Computed values

LAK on r2SCAN geometries gives an In atom (bonded to 5 O; 3.38 Å from the defect) at interstitial H (charge +1; as a hydroxyl; nearest metals Ga at 2.5 Å, In at 2.7 Å, In at 2.8 Å, Ga at 3.1 Å and In at 3.1 Å) in amorphous InGaO_x (In/Ga = 2/1) (remark: such values missed their lab check, which had only other elements; a learned potential made the glass; includes a lasting rearrangement of the glass) a quadrupole coupling C_Q of ¹¹⁵In of 78 MHz. LAK ΔSCF on r2SCAN geometries predicts that a Ga atom (neighbours O at 1.83, 1.86 and 1.87 Å; H at 1.63 Å; nearest metal Ga at 3.09 Å; 1.63 Å from the defect) at interstitial H (charge -1; as H on metal; nearest metals Ga at 1.6 Å, Ga at 1.8 Å, Ga at 3.3 Å, Ga at 3.3 Å and Ga at 3.4 Å) in amorphous Ga2O3 (remark: not checked against measurements; a learned potential made the glass; usually not the lowest form at this charge; without the cell's charged background, about 0.2 eV higher per unit of positive charge) has a core-level Ga 2p binding-energy shift (relative to its element's mean in the defect-free film) of 0.01 eV. PBEsol gives a single W adatom on W(110) with 25% of the surface-layer atoms replaced by Mo (remark: not checked against measurements; the added element's arrangement is assumed) a hopping diffusion barrier in the easiest direction of 0.943 eV. rev-vdW-DF2//r2SCAN+rVV10 gives the etch step (*Ge)GeCl3 → *GeCl + GeCl2(g) (GeCl2 leaving; once the site has reacted with 2 HCl) on hydrogen-passivated Ge(100)-2×1 surface with one hydrogen atom on each dimer atom (simulation cell of 1.28 nm²) (remark: r2SCAN+rVV10 missed its lab check on desorption; may include the relief of strain in an etched pit) a reaction energy (to the separated products) of 0.91 eV and a desorption energy of the gaseous product of 0.61 eV. r2SCAN on HSE06 geometries predicts that a complex of a Hf substitutional on Si and an As substitutional on Si (Hf(Si)–As(Si)) in low quartz (silicon(IV) oxide) (charge 0, spin 1/2, about C1 symmetry, nucleus: Hf with 5 O at 1.91 to 2.84 Å, part of the defect, 3.24 Å from the atom with the most spin) (remark: this charge is never the stable one; the isotropic part lacks core polarization) has an isotropic ¹⁷⁷Hf hyperfine coupling a of 1.33 MHz and an axial ¹⁷⁷Hf hyperfine coupling b (A∥ = a + 2b) of 0.20 MHz. rev-vdW-DF2 gives Ru(EtCp)2 adsorbed on Al-terminated RuAl(100) precovered with 1.9 (EtCp) per nm² (in-plane cell area 1.61 nm²) (remark: the layer has a lower arrangement that the search missed) a longest C-C bond length within the adsorbate of 1.53 Å and a longest Ru-C bond length within the adsorbate of 2.19 Å. ωB97M-V/SMD//B3LYP-D4 predicts that the aqueous cleavage of the Si-H bond of SiH(NH2)2-H (a cluster model of hydrogen-rich nitride or polysilazane) by F⁻ (explicit solvation by 3 further H2O, 1 mol dm⁻³ etchant, by an associative mechanism) (remark: this method missed its lab check) has an electronic energy of the third intermediate relative to the separated reactants (with the bond broken and a new group on the center) of -44.8 kJ/mol, an electronic energy of the fourth transition state relative to the separated reactants (Si-N breaks and H transfer) of -30.0 kJ/mol and an electronic energy of the product complex relative to the separated reactants of -101.1 kJ/mol. HSE06 predicts that a complex of a Ti substitutional on Zr and a Ca substitutional on Zr (Ti(Zr)–Ca(Zr)) in monoclinic zirconium(IV) oxide [P2₁/c] (ground-state configuration in each charge state) (remark: the pair may not be bound; the supercell may bias an open shell's anisotropy; not checked against measurements) has a slope of the formation energy with tensile biaxial strain in the (001) plane (charge -3, Fermi level at the valence band top) of -222 meV/% and a slope of the formation energy with tensile strain under uniaxial stress along [100] (charge -3, Fermi level at the valence band top) of -147 meV/%. PBEsol predicts that the band of the skeletal bend at Mo bonded to four O (mixed with the motion of the slab's own bonds; one mode per cell) at the reacting site after the step O-H* + O-MoO2Cl* → (O)2MoO2* + HCl (earlier: MoO2Cl2 binds at O-H and loses Cl as HCl) on Si(100)-(2×1), with one OH and one H on each dimer, and every OH on the same side of the row (1.2 nm² cell) (remark: not checked against measurements; the product may have lower forms; less sure, as it couples to atoms that were held) has an infrared intensity (per cell, field normal to the surface) of 0.0 km/mol. HSE06+D3(BJ) predicts that an O dangling bond (backed by two Al) with added H near the interface of amorphous Al2O3 on monolayer MoS2 (1.3 Å into the amorphous Al2O3 from interface 1) (remark: one site in one model; the defect moves or rebonds away from this site; includes a wider rearrangement of the stack; its depth differs with its charge; a lower structure may be missing; not checked against measurements) has a binding energy (positive if bound) relative to interstitial H 6.5 Å into the amorphous Al2O3 (Fermi level at the VBM of monolayer MoS2) of -0.13 eV. RPBE-D3//r2SCAN+rVV10 gives NO adsorbed on aminated monoclinic HfO2(001), with 3.8 bridging NH2 and 3.8 bridging OH per nm² (coverage 0.95 per nm², intact) (remark: not checked against measurements; the surface is metastable, as it has a lower form) an adsorption energy (negative if bound) of -0.26 eV. RPBE//rev-vdW-DF2 predicts that the Mo–N(CH₃)₂ bond scission step Mo((CH₃)₃CN)2(N(CH₃)₂)2* → Mo((CH₃)₃CN)2(N(CH₃)₂)* + N(CH₃)₂* on an Mo(110) surface carrying 11.4 Si atoms nm⁻² (in-plane cell area 1.75 nm²) (remark: the surface itself rearranges) has an energy of the transition state relative to the gas-phase reactant of 1.61 eV and an energy of the transition state less that on the clean surface, both relative to the gas of 1.40 eV.